Calculated properties

Task: estimate the PET-OMAD-S (machine-learned potential) result for ordered In0.625Ga0.375Te (space group C2) (biaxially strained by +0.8% in the (100) plane).
Answer: elastic strain energy 0.688 meV/atom and mean in-plane stress σ_∥ (positive = tensile) 0.446 GPa

Task: estimate the PET-OMAD-S (machine-learned potential) result for ordered InP0.2Sb0.8 (space group R3m) (uniaxially strained by -2.25% along [0001], zero transverse strain).
Answer: elastic strain energy 4.421 meV/atom and uniaxial tensile stress (negative in compression) -1.902 GPa

Q: What does CHGNet 0.3.0 (machine-learned potential) give for GeSi2N4 (space group Imma) (+2.4% [100] uniaxial strain)?
A: The elastic strain energy is 5.094 meV/atom and the uniaxial tensile stress (negative in compression) is 7.582 GPa.

Task: estimate the PET-MAD-S 1.6 (machine-learned potential) result for Ti4CN3 (space group C2/m) (+0.8% uniaxial strain along [100]).
Answer: elastic strain energy 0.678 meV/atom and uniaxial tensile stress (negative in compression) 2.802 GPa

Q: What does PET-MAD-S 1.6 (machine-learned potential) give for Ag4CuAl5 (space group P-6m2) (-0.75% uniaxial strain along [0001])?
A: The elastic strain energy is 0.338 meV/atom and the uniaxial tensile stress (negative in compression) is -0.857 GPa.

Task: estimate the EDIP (force field) result for 21R-SiC (+2% biaxial strain in (0001), no Poisson relaxation).
Answer: elastic strain energy 14.46 meV/atom and mean in-plane stress σ_∥ (positive = tensile) 10.90 GPa

Q: What does MACE-MPA-0 (machine-learned potential) give for SnGe2SiO8 (space group C2/m) (uniaxially strained by +1% along [001], zero transverse strain)?
A: The elastic strain energy is 0.900 meV/atom and the uniaxial tensile stress (negative in compression) is 2.877 GPa.

Q: What does PBEsol give for BaSrTi2O6 (space group I4mm) (uniaxially strained by +2% along [100], zero transverse strain)?
A: The elastic strain energy is 4.636 meV/atom and the uniaxial tensile stress (negative in compression) is 6.288 GPa.

Q: What does r2SCAN give for ordered Ge0.9Si0.1 (space group I-4m2) (biaxially strained by +2.4% in the (001) plane)?
A: The elastic strain energy is 10.51 meV/atom and the mean in-plane stress σ_∥ (positive = tensile) is 3.121 GPa.

Q: What does PBE give for ordered Sc0.5Al0.5N (space group P3m1) (+3% biaxial strain in (0001), no Poisson relaxation)?
A: The elastic strain energy is 24.26 meV/atom and the mean in-plane stress σ_∥ (positive = tensile) is 9.899 GPa.

Task: estimate the PET-MAD-S 1.6 (machine-learned potential) result for Y2Sc2Al3N7 (space group R-3m) (shear strain of +5.4% between the [1-100] and [0001] directions).
Answer: elastic strain energy 13.97 meV/atom and τ_shear 7.594 GPa

Task: estimate the GFN1-xTB (tight binding) result for WMoS3Se (space group P3m1) (biaxially strained by -1% in the (0001) plane) (remark: doubtful: it relaxed to a cell whose proportions differ from the given one's by over 8%).
Answer: elastic strain energy 2.287 meV/atom and mean in-plane stress σ_∥ (positive = tensile) -2.112 GPa

Task: estimate the LDA result for ZrSnSe4 (space group C2/m) (-1% uniaxial strain along [001]).
Answer: elastic strain energy 0.431 meV/atom and uniaxial tensile stress (negative in compression) -0.686 GPa

Q: What does PET-OMat-S (machine-learned potential) give for InGaAsSb (space group Pmm2) (+0.8% biaxial strain in the (100) plane)?
A: The elastic strain energy is 1.087 meV/atom and the mean in-plane stress σ_∥ (positive = tensile) is 0.719 GPa.

Q: What does PET-OMat-S (machine-learned potential) give for HfSiO4 (space group P2) (+1.5% shear strain between [001] and [010])?
A: The elastic strain energy is 0.195 meV/atom and the τ_shear is 0.278 GPa.

Task: estimate the PET-OMat-S (machine-learned potential) result for LiLaBi2 (space group P4/nmm) (+1.5% [110] uniaxial strain).
Answer: elastic strain energy 1.152 meV/atom and uniaxial tensile stress (negative in compression) 0.711 GPa

Task: estimate the PBEsol result for Fe5Co3Pt2 (space group P4/mmm) (biaxially strained by -3% in the (001) plane) (remark: doubtful).
Answer: elastic strain energy 13.58 meV/atom

Task: estimate the MACE-MPA-0 (machine-learned potential) result for YLuAl2O6 (space group P-3m1) (-3.6% biaxial strain in (0001), no Poisson relaxation).
Answer: elastic strain energy 36.86 meV/atom and mean in-plane stress σ_∥ (positive = tensile) -15.36 GPa

Q: What does MACE-MPA-0+D3(BJ) (machine-learned potential) give for In2GaAlO6 (space group Cm) (-2% [010] uniaxial strain)?
A: The elastic strain energy is 3.213 meV/atom and the uniaxial tensile stress (negative in compression) is -4.486 GPa.

Q: What does PBE give for PtAuSn8 (space group C222) (-1.2% biaxial strain in the (010) plane)?
A: The elastic strain energy is 1.370 meV/atom and the mean in-plane stress σ_∥ (positive = tensile) is -0.793 GPa.

Task: estimate the rVV10 result for ordered GeTe0.5Se0.5 (space group Pmc21) (biaxially strained by +1.2% in the (001) plane).
Answer: elastic strain energy 1.827 meV/atom and mean in-plane stress σ_∥ (positive = tensile) 0.862 GPa

Q: What does rigid-ion Morse (force field) give for Li2CoGeO4 (space group P2/m) (+2% uniaxial strain along [010])?
A: The elastic strain energy is 3.182 meV/atom and the uniaxial tensile stress (negative in compression) is 5.583 GPa.

Q: What does PBE give for ordered LiCl0.5Br0.5 (space group R-3m) (shear strain of +1.5% between the [1-100] and [0001] directions)?
A: The elastic strain energy is 0.210 meV/atom and the τ_shear is 0.240 GPa.

Task: estimate the PBE result for tetragonal BaTiO3 (space group P4mm) (+2% biaxial strain in the (001) plane).
Answer: elastic strain energy 7.506 meV/atom and mean in-plane stress σ_∥ (positive = tensile) 4.513 GPa